Computed values

amorphous Ga-Zn oxide (Ga:Zn = 2:1), Ga atom (bonded to 5 O; 2.38 Å from the defect) at interstitial H (charge +1; as a hydroxyl; nearest metals Ga at 2.4 Å, Ga at 2.5 Å, Zn at 2.5 Å, Ga at 2.6 Å and Ga at 3.4 Å) by DFT (r2SCAN) (remark: not checked against measurements; a learned potential made the glass; includes a lasting rearrangement of the glass; without the cell's charged background, about 0.2 eV higher per unit of positive charge; with the core hole its sign may differ) → initial-state gallium 1s core-electron binding energy minus its mean value in the film without defects -0.47 eV, initial-state Ga 1s core-level shift (CLS) from the same atom's binding energy in the pristine structure -0.22 eV
amorphous In-Ga-Zn-O (In:Ga:Zn = 1:3:6), Ga atom (bonded to 4 O; 3.98 Å from the defect) at an O vacancy (charge +2; the missing O was bonded to 2 Ga and 2 Zn; nearest metals Zn at 2.1 Å, Ga at 2.5 Å, Zn at 2.5 Å, Ga at 3.3 Å and Ga at 3.3 Å) by DFT (r2SCAN) (remark: not checked against measurements; a learned potential made the glass; includes a lasting rearrangement of the glass; without the cell's charged background, about 0.2 eV higher per unit of positive charge; with the core hole its sign may differ) → initial-state gallium 1s core-electron binding energy minus its mean value in the film without defects -0.42 eV, initial-state Ga 1s core-level shift (CLS) from the same atom's binding energy in the pristine structure -0.03 eV
amorphous oxide of In and Ga in the atomic ratio 1:2, Ga atom (bonded to 4 O; to 5 O without the defect; 2.25 Å from the defect) at an O vacancy (charge +2; the missing O was bonded to 2 In and 2 Ga; nearest metals In at 2.0 Å, Ga at 2.3 Å, Ga at 2.4 Å, In at 2.5 Å and In at 3.5 Å) by DFT (r2SCAN) (remark: not checked against measurements; a learned potential made the glass; without the cell's charged background, about 0.2 eV higher per unit of positive charge; with the core hole its sign may differ) → initial-state gallium 1s core-electron binding energy minus its mean value in the film without defects 0.06 eV, initial-state Ga 1s core-level shift (CLS) from the same atom's binding energy in the pristine structure 0.22 eV
amorphous oxide of In and Ga in the atomic ratio 1:5, Ga atom (bonded to 4 O; 3.77 Å from the defect) at interstitial H (charge +1; as a hydroxyl; nearest metals Ga at 2.3 Å, Ga at 2.5 Å, In at 2.5 Å, Ga at 2.6 Å and Ga at 3.0 Å) by DFT (r2SCAN) (remark: not checked against measurements; a learned potential made the glass; without the cell's charged background, about 0.2 eV higher per unit of positive charge; with the core hole its sign may differ) → initial-state gallium 1s core-electron binding energy minus its mean value in the film without defects 0.11 eV, initial-state Ga 1s core-level shift (CLS) from the same atom's binding energy in the pristine structure -0.05 eV
amorphous In-Ga-Zn-O (In:Ga:Zn = 3:2:1), Ga atom (bonded to 4 O; 3.07 Å from the defect) at an O vacancy holding one H (charge +1; as H on metal; the missing O was bonded to 1 In, 1 Ga and 1 Zn; nearest metals Ga at 1.8 Å, In at 2.1 Å, Zn at 2.3 Å, Ga at 3.1 Å and In at 3.7 Å) by DFT (r2SCAN) (remark: not checked against measurements; a learned potential made the glass; without the cell's charged background, about 0.2 eV higher per unit of positive charge; with the core hole its sign may differ) → initial-state gallium 1s core-electron binding energy minus its mean value in the film without defects 0.01 eV, initial-state Ga 1s core-level shift (CLS) from the same atom's binding energy in the pristine structure 0.13 eV
amorphous Ga-Zn oxide (Ga:Zn = 5:1), Ga atom (bonded to 4 O; 3.96 Å from the defect) at interstitial H (charge +1; as a hydroxyl; nearest metals Ga at 2.3 Å, Zn at 2.3 Å, Ga at 2.6 Å, Ga at 2.7 Å and Ga at 2.8 Å) by DFT (r2SCAN) (remark: not checked against measurements; a learned potential made the glass; includes a lasting rearrangement of the glass; without the cell's charged background, about 0.2 eV higher per unit of positive charge; with the core hole its sign may differ) → initial-state gallium 1s core-electron binding energy minus its mean value in the film without defects -0.20 eV, initial-state Ga 1s core-level shift (CLS) from the same atom's binding energy in the pristine structure 0.04 eV
amorphous In-Ga-Zn-O (In:Ga:Zn = 2:1:3), Ga atom (bonded to 4 O; to 5 O without the defect; 2.34 Å from the defect) at an O vacancy holding one H (charge +1; as H on metal; the missing O was bonded to 1 In, 1 Ga and 2 Zn; nearest metals Zn at 1.8 Å, Zn at 1.9 Å, In at 2.2 Å, Ga at 2.3 Å and Zn at 3.4 Å) by DFT (r2SCAN) (remark: not checked against measurements; a learned potential made the glass; without the cell's charged background, about 0.2 eV higher per unit of positive charge; with the core hole its sign may differ) → initial-state gallium 1s core-electron binding energy minus its mean value in the film without defects 0.48 eV, initial-state Ga 1s core-level shift (CLS) from the same atom's binding energy in the pristine structure 0.41 eV
Ga2O3 (amorphous), Ga atom (bonded to 4 O; 3.68 Å from the defect) at an O vacancy holding two H (charge 0; as two H on metals; the missing O was bonded to 3 Ga; nearest metals Ga at 1.7 Å, Ga at 2.1 Å, Ga at 2.9 Å, Ga at 3.2 Å and Ga at 3.5 Å) by DFT (r2SCAN) (remark: not checked against measurements; a learned potential made the glass; with the core hole its sign may differ) → initial-state gallium 1s core-electron binding energy minus its mean value in the film without defects 0.30 eV, initial-state Ga 1s core-level shift (CLS) from the same atom's binding energy in the pristine structure 0.16 eV
amorphous oxide of In and Ga in the atomic ratio 1:1, Ga atom (bonded to 5 O; 3.78 Å from the defect) at interstitial H (charge -1; as a hydroxyl; nearest metals Ga at 2.4 Å, In at 2.7 Å, In at 2.8 Å, Ga at 3.0 Å and Ga at 3.1 Å) by DFT (r2SCAN) (remark: not checked against measurements; a learned potential made the glass; it may ionize in a larger cell; metals trap two of the electrons, and in HSE06 such forms are almost never as stable as charge +1; without the cell's charged background, about 0.2 eV higher per unit of positive charge; with the core hole its sign may differ) → initial-state gallium 1s core-electron binding energy minus its mean value in the film without defects -0.29 eV, initial-state Ga 1s core-level shift (CLS) from the same atom's binding energy in the pristine structure -0.18 eV
amorphous In-Ga-Zn-O (In:Ga:Zn = 1:4:1), Ga atom (bonded to 4 O; 2.97 Å from the defect) at an O vacancy (charge +2; the missing O was bonded to 2 Ga and 1 Zn; nearest metals Zn at 2.0 Å, Ga at 2.4 Å, Ga at 3.0 Å, Zn at 3.5 Å and In at 3.6 Å) by DFT (r2SCAN) (remark: not checked against measurements; a learned potential made the glass; without the cell's charged background, about 0.2 eV higher per unit of positive charge; with the core hole its sign may differ) → initial-state gallium 1s core-electron binding energy minus its mean value in the film without defects 0.15 eV, initial-state Ga 1s core-level shift (CLS) from the same atom's binding energy in the pristine structure 0.35 eV
amorphous oxide of Ga and Zn in the atomic ratio 1:1, Ga atom (neighbours O at 1.81, 1.82 and 1.88 Å; H at 1.66 Å; nearest metal Zn at 2.93 Å; 1.66 Å from the defect) at an O vacancy holding two H (charge +2; as one H on metal and a hydroxyl; the missing O was bonded to 2 Ga and 1 Zn; nearest metals Zn at 1.7 Å, Ga at 1.8 Å, Ga at 3.0 Å, Ga at 3.1 Å and Ga at 3.6 Å) by DFT (r2SCAN) (remark: not checked against measurements; a learned potential made the glass; includes a lasting rearrangement of the glass; without the cell's charged background, about 0.2 eV higher per unit of positive charge; with the core hole its sign may differ) → initial-state gallium 1s core-electron binding energy minus its mean value in the film without defects 0.63 eV, initial-state Ga 1s core-level shift (CLS) from the same atom's binding energy in the pristine structure 0.57 eV
amorphous In-Ga-Zn-O (In:Ga:Zn = 2:3:1), Ga atom (neighbours O at 1.83, 1.84 and 1.85 Å; H at 1.62 Å; nearest metal Ga at 3.19 Å; 1.62 Å from the defect) at an O vacancy holding one H (charge +1; as H on metal; the missing O was bonded to 2 In and 2 Ga; nearest metals Ga at 1.9 Å, In at 2.3 Å, Ga at 2.5 Å, In at 2.8 Å and Ga at 3.6 Å) by DFT (r2SCAN) (remark: not checked against measurements; a learned potential made the glass; without the cell's charged background, about 0.2 eV higher per unit of positive charge; with the core hole its sign may differ) → initial-state gallium 1s core-electron binding energy minus its mean value in the film without defects -0.08 eV, initial-state Ga 1s core-level shift (CLS) from the same atom's binding energy in the pristine structure 0.12 eV
amorphous In-Ga-Zn-O (In:Ga:Zn = 5:1:6), Ga atom (neighbours O at 1.82, 1.87 and 1.92 Å; H at 1.62 Å; nearest metal In at 2.96 Å; 1.62 Å from the defect) at an O vacancy holding one H (charge +1; as H on metal; the missing O was bonded to 3 In and 1 Ga; nearest metals Ga at 1.7 Å, In at 2.4 Å, In at 2.4 Å, In at 2.8 Å and Zn at 3.5 Å) by DFT (r2SCAN) (remark: not checked against measurements; a learned potential made the glass; without the cell's charged background, about 0.2 eV higher per unit of positive charge; with the core hole its sign may differ) → initial-state gallium 1s core-electron binding energy minus its mean value in the film without defects 0.08 eV, initial-state Ga 1s core-level shift (CLS) from the same atom's binding energy in the pristine structure 0.32 eV
amorphous oxide of Ga and Zn in the atomic ratio 1:2, Ga atom (neighbours O at 1.81, 1.84, 1.89 and 1.96 Å; nearest metal Zn at 2.78 Å; 2.93 Å from the defect) at interstitial H (charge +1; as a hydroxyl; nearest metals Ga at 2.4 Å, Zn at 2.5 Å, Zn at 2.6 Å, Zn at 2.8 Å and Ga at 2.9 Å) by DFT (r2SCAN) (remark: not checked against measurements; a learned potential made the glass; includes a lasting rearrangement of the glass; without the cell's charged background, about 0.2 eV higher per unit of positive charge; with the core hole its sign may differ) → initial-state gallium 1s core-electron binding energy minus its mean value in the film without defects 0.46 eV, initial-state Ga 1s core-level shift (CLS) from the same atom's binding energy in the pristine structure 0.49 eV
amorphous In-Ga-Zn-O (In:Ga:Zn = 1:2:1), Ga atom (bonded to 4 O; 3.00 Å from the defect) at an O vacancy holding one H (charge -1; as H on metal; the missing O was bonded to 1 In, 1 Ga and 1 Zn; nearest metals Zn at 1.7 Å, Ga at 1.9 Å, In at 2.6 Å, Ga at 3.0 Å and Ga at 3.4 Å) by DFT (r2SCAN) (remark: not checked against measurements; a learned potential made the glass; it may ionize in a larger cell; metals trap two of the electrons, and in HSE06 such forms are almost never as stable as charge +1; without the cell's charged background, about 0.2 eV higher per unit of positive charge; with the core hole its sign may differ) → initial-state gallium 1s core-electron binding energy minus its mean value in the film without defects -0.25 eV, initial-state Ga 1s core-level shift (CLS) from the same atom's binding energy in the pristine structure -0.07 eV
amorphous oxide of In and Ga in the atomic ratio 2:1, Ga atom (bonded to 4 O; 3.46 Å from the defect) at interstitial H (charge -1; as H on metal; nearest metals In at 1.8 Å, In at 2.3 Å, Ga at 2.5 Å, In at 3.2 Å and Ga at 3.5 Å) by DFT (r2SCAN) (remark: not checked against measurements; a learned potential made the glass; usually not the lowest form at this charge; without the cell's charged background, about 0.2 eV higher per unit of positive charge; with the core hole its sign may differ) → initial-state gallium 1s core-electron binding energy minus its mean value in the film without defects 0.01 eV, initial-state Ga 1s core-level shift (CLS) from the same atom's binding energy in the pristine structure -0.01 eV